First-principles data

r²SCAN+rVV10 gives WF6 on the (101) face of low-cristobalite SiO2 bearing 4.9 single silanol groups per nm² (coverage 0.61 per nm², intact) a net Bader charge on the adsorbate of -0.02 e and a vacuum level shift on adsorption of -0.04 eV. ωB97M-V without VV10//ωB97X-D3(BJ) predicts that gaseous CF3CF2CHF2 (name: 1,1,1,2,2,3,3-heptafluoropropane) has a dipole moment of 1.45 D and a mean static electronic polarizability of 6.68 Å³. a mean-field microkinetic model on RPBE//rev-vdW-DF2 (worse than guessing on published processes) predicts that thermal ALD of Ni2Si on Ni-terminated δ-Ni2Si(100) (axes b < a < c) from Ni(Me-amd)2, then SiH4, then H2 (doses: 10 Pa for 2 s then 100 Pa for 10 s then 100 Pa for 10 s, with 5 s purges, Me-amd: N,N'-dimethylacetamidinate) (remark: this model missed its lab check; growth from the precursor alone may be false; the precursor already loosens a ligand as it lands; the model has no sink for the precursor's carbon, so any that stays limits growth; saturation is unsure, as dense layers rebuild the surface; unlimited, CVD-like growth from an endless supply of gas, off the film's composition) has a net Ni growth per cycle (400 °C) of 130000 atoms/nm² and a net Si growth per cycle (400 °C) of 150000 atoms/nm². r²SCAN gives a Zn atom (bonded to 3 O; 3.03 Å from the defect) at an O vacancy holding one H (charge +1; as H on metal; the missing O was bonded to 3 In; nearest metals In at 2.2 Å, In at 2.2 Å, In at 3.0 Å, Zn at 3.2 Å and In at 3.7 Å) in low-density amorphous InGaZnO4 (4.75 g/cm³) (remark: not checked against measurements; a learned potential made the glass; without the cell's charged background, about 0.2 eV higher per unit of positive charge; with the core hole its sign may differ) an initial-state Zn 1s binding-energy shift (relative to its element's mean in the defect-free film) of 0.78 eV and an initial-state Zn 1s binding-energy shift (relative to the same atom without the defect) of 0.21 eV. r²SCAN + Boltzmann transport with electron-phonon scattering predicts that half-Heusler MgAuSn (remark: this method missed its lab check) has a phonon-limited resistivity at 295 K of 7.35 μΩ cm and an electron mean free path at 295 K, as ρλ over the phonon-limited resistivity of 16.3 nm. harmonic transition-state theory on rev-vdW-DF2 gives the reaction Zn(C2H5)(hfac)* → Zn(hfac)* + C2H5* on Cu(111) (hfac: hexafluoroacetylacetonate) (remark: this method missed its lab check on barriers) a log10 of the forward rate constant in s⁻¹ (200 °C) of 9.5, a log10 of the forward rate constant in s⁻¹ (300 °C) of 9.9, a log10 of the forward rate constant in s⁻¹ (400 °C) of 10.2, a log10 of the backward rate constant in s⁻¹ (300 °C, per site at unit coverages) of 10.6 and a log10 of the reaction probability per collision from the gas (300 °C) of 0.0. rev-vdW-DF2 predicts that a 2-atom Nb cluster on monolayer WSe2 (lowest form found, unreacted with the surface) (remark: the same calculation in r2SCAN+rVV10 missed its lab check; the program warned about an electronic state) has a binding energy per atom against free atoms (positive if bound) of 3.37 eV. r²SCAN+rVV10 gives one Si atom on free-standing graphene with a single C vacancy (remark: barely checked against measurements) a binding energy (at its deepest site, against the free atom, positive if bound) of 8.67 eV.